[PW6B95-D3(BJ)//ωB97X-D3(BJ)] gas-phase reaction Si(CH3)3(OCH3) + Si(OH)(NH2)3 → Si(CH3)3(OSi(NH2)3) + CH3OH, second reactant: a molecular model of a silanol on nitride; surface modeled: silicon nitride (remark: not checked against measurements): reaction enthalpy at 298 K = -21.5 kJ/mol
[PBE0-D3(BJ)//ωB97X-D3(BJ)] the gas-phase ion-pair formation e⁻ + PCl2(SMe) → PCl2⁺ + SMe⁻ + e⁻ (remark: not checked against measurements): thermochemical threshold energy at 0 K = 9.62 eV
[transition-state theory on r2SCAN+rVV10] a-SiO₂ slab with 4.1 surface OH per nm², reaction O-[C3H9Si]* + Ru(EtCp)2 → O-Ru(EtCp)* + [C3H9Si]EtCp (Ru(EtCp)2 = bis(ethylcyclopentadienyl)ruthenium) at a full inhibitor layer of (dimethylamino)trimethylsilane (bound by SiMe3(NMe2) + H* → SiC3H9* + C2H7N; 2.8 per nm²), less one molecule per cell,, supercell area 1.45 nm², p_gas = 10 Pa (remark: not checked against measurements; a higher saddle may lie on the way; from a constrained structure, not a true saddle; one patch of a glass that a learned potential made; the separated products may be too high; the slab has a lower form; with estimated vibrations): log10 of the net rate per site in s⁻¹, ignoring competing reactions (150 °C) = -41.7, log10 of the net rate per site in s⁻¹, ignoring competing reactions (250 °C) = -34.3, log10 of the net rate per site in s⁻¹, ignoring competing reactions (350 °C) = -29.3
[ωB97M-V//PBE0-D3(BJ)] gaseous Ge(OH): ground-state spin multiplicity = 2
[HSE06] c-In₂O₃, complex of a nitrogen dopant on an oxygen site and a nitrogen dopant on an oxygen site, most favourable atomic arrangement for each defect charge (remark: the supercell may bias an open shell's anisotropy; a charge isn't stable at this strain; not checked against measurements): change in formation energy at a hydrostatic volume change of +1.5% (charge +1, Fermi level at the valence band top) = -63 meV, change in formation energy at +2% biaxial strain in the (001) plane in the most favourable orientation (charge +1, Fermi level at the valence band top) = -194 meV
[r2SCAN+rVV10] w-AlN with 6.25% Hf and 2.08% compensating vacancies on the cation sublattice, fully relaxed Al₄₄Hf₃N₄₈ supercell, one special quasi-random structure: mean Bader charge of Al = 2.50 e, mean Bader charge of Hf = 2.34 e, mean Bader charge of N = -2.44 e
[r2SCAN+rVV10] hydroxylated wurtzite ZnO(10-10), with 3.0 terminal OH, 3.0 bridging OH and 3.0 H2O per nm², reaction O-H* + SiMe3(NMe2) → O-SiMe3* + HNMe2 (first ligand exchange), in-plane supercell area 1.34 nm²: zero-point correction to the activation barrier (from the adsorbed state) = 0.03 eV, zero-point correction to the transition-state energy (relative to the separated reactants) = 0.02 eV, zero-point correction to the adsorption energy before reaction = -0.01 eV, zero-point correction to the reaction energy (from the separated reactants to the separated products) = 0.00 eV
[transition-state theory on rev-vdW-DF2//r2SCAN+rVV10] bare Ru(0001), reaction [C4H9S]* + Ru(EtCp)(dmpd) → dmpd* + [C4H9S]Ru(EtCp) (Ru(EtCp)(dmpd) = (2,4-dimethylpentadienyl)(ethylcyclopentadienyl)ruthenium) at a full inhibitor layer of butanethiol (bound by BuSH → C4H9S* + ½ H2; 5.7 per nm²), 1.57 nm² cell, gas at 10 Pa (remark: not checked against measurements; from a constrained structure, not a true saddle; with estimated vibrations): log10 of the rate constant of the reaction from the adsorbed state in s⁻¹ (250 °C) = -55.9
[r2SCAN+rVV10] hydrogen-terminated germanium (100)-(2×1) with one hydrogen atom at each end of every dimer, band of the bend of GeH bonded to three Ge (2 modes per cell) at the reacting site before the step Ge-H* + SiMe3(NMe2) → Ge-NMe2* + SiHMe3, 1.3 nm² per periodic cell (remark: not checked against measurements; this method's intensities are noisy on Si and Ge, and weak ones by twofold or more): infrared intensity (per cell, field normal to the surface) = 0.1 km/mol
[r2SCAN] Σ3 (110) twist grain boundary in rock-salt TaC: shortest C-C distance = 1.52 Å, shortest C-Ta distance = 2.02 Å, shortest Ta-Ta distance = 2.60 Å
[transition-state theory on rev-vdW-DF2//r2SCAN+rVV10] bare (110) face of tungsten, MoCl5 adsorbed on a full inhibitor layer of acetic acid (bound by AcOH → C2H3O2* + ½ H2; 7.4 per nm²), in-plane cell area 1.48 nm² (remark: not checked against measurements; each molecule is taken to wait as the bound ion; the adsorbed precursor is ionized, so this holds only at about one per cell; with estimated vibrations): Arrhenius activation energy of molecular desorption (400 °C) = 1.31 eV, log10 of the rate constant of molecular desorption in s⁻¹ (250 °C) = 4.2, log10 of the rate constant of molecular desorption in s⁻¹ (400 °C) = 7.0, log10 of the rate constant of molecular desorption in s⁻¹ (550 °C) = 8.8
[CCSD(T)//ωB97X-D3(BJ)] gas-phase reaction between MoO₂F₂ and H₂ yielding the addition product Mo(OH)₂F₂ (remark: not checked against measurements): reaction enthalpy at 298 K = 83.8 kJ/mol